First-principles data

Crystal & Space group & Method & Remark & Formation energy referenced to the Fm$\bar{3}$m phases of CaSe and CaTe [meV atom⁻¹] \\
\hline
Ca2TeSe & P4/mmm & DFT (r2SCAN) & doubtful: it includes the strain energy of another functional's geometry & 48.07 \\